Simulation summary

trigonal PtVS3Te (P3m1, #156)
functional: DFT-LDA
electronic DOS in a window of about ±0.2 eV centered on the Fermi energy: 0.467 states/eV per atom
electron spin polarization in an energy window around EF: 59.67 %
max. atomic spin moment ms: 1.007 μ_B

Ga4N2PAs (P3m1)
functional: r²SCAN
electronic DOS in a window of about ±0.2 eV centered on the Fermi energy: 0.064 states/eV per atom

tetragonal Al6CoLa (P4/mmm, #123)
functional: HSE
electronic DOS in a window of about ±0.2 eV centered on the Fermi energy: 0.284 states/eV per atom

trigonal GaB2NSb2 (P3m1, #156)
functional: GGA-PBEsol
electronic DOS in a window of about ±0.2 eV centered on the Fermi energy: 0.085 states/eV per atom
arithmetic mean of the Voigt and Reuss shear moduli: 66.67 GPa
E_VRH: 164.6 GPa
elastic stiffness c11: 201.5 GPa
elastic stiffness c12: 62.52 GPa
elastic stiffness c13: 39.20 GPa

monoclinic NbTaSi3As (Cm, #8)
functional: r²SCAN
electronic DOS in a window of about ±0.2 eV centered on the Fermi energy: 0.524 states/eV per atom

rhombohedral Ge2Si2C (R3m, #160), +2.4% biaxial strain in the (0001) plane, other dimensions held
functional: GGA-PBEsol
electronic DOS in a window of about ±0.2 eV centered on the Fermi energy: 0.139 states/eV per atom
strain energy: 11.48 meV/atom
average in-plane stress (tensile positive): 4.477 GPa

ScCu2Si2 (I4/mmm)
functional: DFT-LDA
electronic DOS in a window of about ±0.2 eV centered on the Fermi energy: 0.225 states/eV per atom

L12 Pd3Ti, +3% uniaxial strain along [111], other dimensions held
functional: HSE
electronic DOS in a window of about ±0.2 eV centered on the Fermi energy: 0.324 states/eV per atom
mean carrier speed at the Fermi energy: 3.033 10⁵ m/s
strain energy: 13.47 meV/atom
uniaxial tensile stress (negative in compression): 9.297 GPa

delafossite CoPdO2 (R-3m, #166), -1.6% biaxial strain in the (10-10) plane
functional: GGA-PBEsol
electronic DOS in a window of about ±0.2 eV centered on the Fermi energy: 0.143 states/eV per atom
strain energy: 7.980 meV/atom
average in-plane stress (tensile positive): -8.111 GPa

tetragonal Al2ZnSc3 (P4/mmm, #123), +3% biaxial strain in the (110) plane
functional: rSCAN
electronic DOS in a window of about ±0.2 eV centered on the Fermi energy: 0.526 states/eV per atom

trigonal AlYMgGe2 (P3m1, #156)
functional: r²SCAN
electronic DOS in a window of about ±0.2 eV centered on the Fermi energy: 0.126 states/eV per atom
direction-averaged Drude plasma frequency: 1.695 eV
in-plane Drude plasma frequency: 1.853 eV
orientation-averaged ρλ product: 72.36 10⁻¹⁶ Ω m²
bulk resistivity × MFP, basal plane: 57.02 10⁻¹⁶ Ω m²

Ba2VO4 (I4/mmm)
functional: optB86b-vdW
electronic DOS in a window of about ±0.2 eV centered on the Fermi energy: 0.403 states/eV per atom
electron spin polarization in an energy window around EF: 83.13 %
max. atomic spin moment ms: 0.718 μ_B